DFT results

At the HSE06 on r²SCAN+rVV10 geometries level, Pca2₁ Hf0.5Zr0.5O2 with 6.25% Sc on cation sites and 3.12% Cl on anion sites (zero stress, single Hf15Zr15Sc2O62Cl2 SQS, lowest-energy unconstrained switching path found, 32 f.u. reversed) (remark: not checked against measurements) shows an energy barrier for polarization reversal of 51.6 meV per formula unit.
At the PBEsol level, the noncentrosymmetric orthorhombic Pca2₁ polymorph of Hf0.5Zr0.5O2 ((101) thin film, -1% epitaxial strain, one Hf16Zr16O64 SQS supercell, lowest unconstrained path found for ferroelectric switching of 32 f.u.) (remark: not checked against measurements) shows an energy barrier for polarization reversal of 52.2 meV per formula unit.
At the HSE06 on r²SCAN+rVV10 geometries level, o-Hf0.5Zr0.5O2 (Pca2₁, polar) with 1.56% of O sites vacant and uncompensated ((111) film, +2% biaxial strain, Hf16Zr16O63 SQS cell, homogeneous polarization switching via Pbcm with O crossing the cation planes) (remark: not checked against measurements) shows an energy barrier for polarization reversal of 189.6 meV per formula unit.
According to r2SCAN, (Be, Ge)-codoped w-GaN with Be on 4.17% and Ge on 4.17% of cation sites (zero external stress, single Ga44Be2Ge2N48 SQS cell, concerted ferroelectric switching via layered hexagonal geometry) (remark: not checked against measurements) has an energy barrier for polarization reversal of 483.9 meV per formula unit, an energy of the switched state relative to the initial state, with the dopant sites unchanged of -0.6 meV per formula unit and a half the switched polarization along c of 134.8 μC/cm².
At the HSE06 on r²SCAN+rVV10 geometries level, Pca2₁ ZrO2 with 3.12% La on cation sites and 1.56% H on anion sites (zero stress, single Zr31LaO63H SQS, lowest-energy unconstrained switching path found, 32 f.u. reversed) (remark: not checked against measurements; its saddle is one of uniform reversal) shows an energy barrier for polarization reversal of 40.5 meV per formula unit.
According to HSE06 on r²SCAN+rVV10 geometries, polar orthorhombic (Pca21) Hf0.5Zr0.5O2 with Sr on 6.25% of the cation sites and compensating vacancies on 3.12% of the O sites ((111) film, +2% biaxial strain, Hf15Zr15Sr2O62 SQS cell, homogeneous polarization switching via Pbcm with O crossing the cation planes) (remark: not checked against measurements) has an energy barrier for polarization reversal of 161.3 meV per formula unit.
At the r2SCAN level, the polar Pca2₁ phase of ZrO2 with 6.25 cat.% Sn (Zr30Sn2O64 SQS (one configuration), (111) film strained biaxially by 0%, collective polarization reversal, o-t-o path) (remark: not checked against measurements) shows an energy barrier for polarization reversal of 38.3 meV per formula unit, an energy of the switched state relative to the initial state, with the dopant sites unchanged of 1.3 meV per formula unit and a half the switched polarization along c of 48.8 μC/cm².
At the PBEsol level, wurtzite AlN with Sr on 12.5% of the cation sites and Ge on 12.5% of the cation sites (stress-free, one quasi-random Al36Sr6Ge6N48 cell, uniform polarization reversal through the layered hexagonal structure) (remark: not checked against measurements) shows an energy barrier for polarization reversal of 291.5 meV per formula unit, an energy of the switched state relative to the initial state, with the dopant sites unchanged of -11.0 meV per formula unit and a half the switched polarization along c of 126.2 μC/cm².
According to LDA, wurtzite Zn0.67Mg0.33O containing 8.33 at.% calcium relative to total cations (zero stress, single Zn28Mg16Ca4O48 SQS, lowest-energy unconstrained switching path found, 48 f.u. reversed) (remark: not checked against measurements; its saddle is one of uniform reversal) has an energy barrier for polarization reversal of 40.0 meV per formula unit.
At the r²SCAN+rVV10 level, polar orthorhombic (Pca21) Hf0.5Zr0.5O2 with Al on 6.25% of the cation sites and H on 3.12% of the anion sites (stress-free, one quasi-random Hf15Zr15Al2O62H2 cell, uniform polarization reversal through the tetragonal structure) (remark: not checked against measurements) shows an energy barrier for polarization reversal of 52.8 meV per formula unit, an energy of the switched state relative to the initial state, with the dopant sites unchanged of 35.5 meV per formula unit and a half the switched polarization along c of 45.8 μC/cm².
According to LDA, polar orthorhombic (Pca21) ZrO2 with Be on 3.12% of the cation sites and compensating vacancies on 1.56% of the O sites ((111) film, -2% biaxial strain, Zr31BeO63 SQS cell, homogeneous polarization switching via Pbcm with O crossing the cation planes) (remark: not checked against measurements) has an energy barrier for polarization reversal of 110.3 meV per formula unit, an energy of the switched state relative to the initial state, with the dopant sites unchanged of 4.8 meV per formula unit and a half the switched polarization along c of 72.7 μC/cm².
According to PBEsol, (Be, Zr)-codoped w-GaN with Be on 8.33% and Zr on 8.33% of cation sites (zero external stress, single Ga40Be4Zr4N48 SQS cell, concerted ferroelectric switching via layered hexagonal geometry) (remark: not checked against measurements) has an energy barrier for polarization reversal of 345.5 meV per formula unit, an energy of the switched state relative to the initial state, with the dopant sites unchanged of -6.0 meV per formula unit and a half the switched polarization along c of 129.4 μC/cm².
According to LDA, wurtzite ZnO with Mn on 16.7% of the cation sites (stress-free, one quasi-random Zn40Mn8O48 cell, lowest unconstrained path found for polarization reversal in 48 formula units) (remark: not checked against measurements; a structure has almost no gap, so the k-mesh may be too coarse; an electronic state is unsure) has an energy barrier for polarization reversal of 63.5 meV per formula unit.
According to r2SCAN, polar orthorhombic (Pca21) Hf0.5Zr0.5O2 with Ba on 6.25% of the cation sites and compensating vacancies on 3.12% of the O sites ((111) thin film, 0% epitaxial strain, one Hf15Zr15Ba2O62 SQS supercell, lowest unconstrained path found for ferroelectric switching of 32 f.u.) (remark: not checked against measurements; the path passes a structure below both polar states) has an energy barrier for polarization reversal of 28.5 meV per formula unit.
At the HSE06 on r²SCAN+rVV10 geometries level, Pca2₁ ZrO2 with 6.25% Ta on cation sites and 3.12% N on anion sites (0 GPa, one Zr30Ta2O62N2 quasirandom supercell, spatially uniform +P to −P switching, cross-plane oxygen motion through Pbcm) (remark: not checked against measurements) shows an energy barrier for polarization reversal of 160.9 meV per formula unit.
At the r2SCAN level, polar orthorhombic (Pca21) ZrO2 with In on 6.25% of the cation sites and compensating vacancies on 1.56% of the O sites ((001) film at -2% biaxial strain, one quasi-random Zr30In2O63 cell, uniform polarization reversal with the polar and spacer layers swapping roles) (remark: not checked against measurements) shows an energy barrier for polarization reversal of 37.5 meV per formula unit, an energy of the switched state relative to the initial state, with the dopant sites unchanged of 13.7 meV per formula unit and a half the switched polarization along c of 54.0 μC/cm².
At the LDA level, the polar Pca2₁ phase of HfO2 with 12.5 cat.% Ti ((001) film, +2% biaxial strain, Hf28Ti4O64 SQS cell, homogeneous polarization switching via Pbcm with O crossing the cation planes) (remark: not checked against measurements) shows an energy barrier for polarization reversal of 139.6 meV per formula unit, an energy of the switched state relative to the initial state, with the dopant sites unchanged of 0.5 meV per formula unit and a half the switched polarization along c of 73.1 μC/cm².
At the HSE06 on r²SCAN+rVV10 geometries level, HfO2 (polar orthorhombic, No. 29) doped with Ba and Nb on 3.12% and 6.25% of the cation sites respectively (no applied stress, one quasirandom Hf29Nb2BaO64 supercell, single-domain homogeneous reversal by way of the T phase (P4_2/nmc)) (remark: not checked against measurements) shows an energy barrier for polarization reversal of 56.8 meV per formula unit.
According to LDA, (Ca, Zr)-codoped w-AlN with Ca on 16.7% and Zr on 16.7% of cation sites ((0001) thin film, in-plane biaxial strain +3%, one Al32Ca8Zr8N48 quasirandom supercell, homogeneous ferroelectric switching along the path through the planar h-BN-like configuration) (remark: not checked against measurements) has an energy barrier for polarization reversal of 108.6 meV per formula unit, an energy of the switched state relative to the initial state, with the dopant sites unchanged of -19.4 meV per formula unit and a half the switched polarization along c of 90.7 μC/cm².
According to HSE06 on r²SCAN+rVV10 geometries, HfO2 (polar orthorhombic, No. 29) doped with La and V on 6.25% and 6.25% of the cation sites respectively (0 GPa, one Hf28La2V2O64 quasirandom supercell, spatially uniform +P to −P switching, cross-plane oxygen motion through Pbcm) (remark: not checked against measurements) has an energy barrier for polarization reversal of 164.2 meV per formula unit.
According to PBEsol, HfO2 (polar orthorhombic, No. 29) doped with Sc and Mo on 6.25% and 3.12% of the cation sites respectively (zero stress, single Hf29Sc2MoO64 SQS, lowest-energy unconstrained switching path found, 32 f.u. reversed) (remark: not checked against measurements) has an energy barrier for polarization reversal of 57.4 meV per formula unit.
According to r²SCAN+rVV10, (Zn, Hf)-codoped w-Al0.75Sc0.25N with Zn on 4.17% and Hf on 4.17% of cation sites (zero external stress, single Al32Sc12Hf2Zn2N48 SQS cell, concerted ferroelectric switching via layered hexagonal geometry) (remark: not checked against measurements) has an energy barrier for polarization reversal of 98.9 meV per formula unit, an energy of the switched state relative to the initial state, with the dopant sites unchanged of 10.6 meV per formula unit and a half the switched polarization along c of 113.1 μC/cm².
At the LDA level, wurtzite Zn0.67Mg0.33O with Li on 8.33% of the cation sites and compensating vacancies on 4.17% of the O sites (stress-free, one quasi-random Zn28Mg16Li4O46 cell, uniform polarization reversal through the layered hexagonal structure) (remark: not checked against measurements) shows an energy barrier for polarization reversal of 40.5 meV per formula unit, an energy of the switched state relative to the initial state, with the dopant sites unchanged of 11.3 meV per formula unit and a half the switched polarization along c of 76.0 μC/cm².
At the r2SCAN level, polar orthorhombic (Pca21) HfO2 with N on 3.12% of the anion sites and compensating vacancies on 1.56% of the O sites ((001) film at 0% biaxial strain, Hf32O61N2 cell, uniform polarization reversal with oxygen crossing the cation planes, through Pbcm) (remark: not checked against measurements) shows an energy barrier for polarization reversal of 195.1 meV per formula unit, an energy of the switched state relative to the initial state, with the dopant sites unchanged of 21.5 meV per formula unit and a half the switched polarization along c of 68.5 μC/cm².